Simulation summary

## Cs3Ga2AlTe6 in C2/c
r2SCAN+rVV10 results
density: 4.63 g/cm³
energy above competing phases: 21 meV/atom
cohesive energy: 3.17 eV/atom

## LiPrCo26Ni14Al4B12 in R3m
RPBE results
remark: on (0001)
double layer's capacitance in RPBE: 15.2 μF/cm²
potential of zero charge in RPBE: -1.19 V

## CrZr31O15N33 in P1
r2SCAN results
bulk modulus: 204 GPa

## CsSrPt4Sn4 in P4/mmm
r2SCAN+rVV10 results
magnetic moment: 0.00 μB per atom

## CsSc8Te10 in Pmm2
r2SCAN results
formation energy: -1.42 eV per atom

## Ca3CO in Pnma
r2SCAN+rVV10 results
calculated least direct gap: 1.43 eV

## Gd2YMg2Si3O11N in I-4
r2SCAN results
bulk modulus: 167 GPa

## BaIrSn2Ge in I4mm
r2SCAN results
formation energy: -0.58 eV per atom

## RhZr4Te8 in P-3m1
r2SCAN results
magnetic moment: 0.00 μB per atom

## Sc6Cu2O in P21/c, (101) surface
r2SCAN+rVV10 results
work function: 3.69 eV

## ZnIn2GeN4 in I-4, O atom occupying a N lattice site (O_{N})
the study of a defect (r2SCAN+rVV10, against HSE06's band edges) results
defect's formation energy in mid-gap, under the growth that favours it: -0.49 eV

## B2O3 in Cmcm
G0W0@r2SCAN results
least direct gap by G0W0 from r2SCAN: 9.57 eV
excess of the least direct gap over the band gap by G0W0 from r2SCAN: 0.21 eV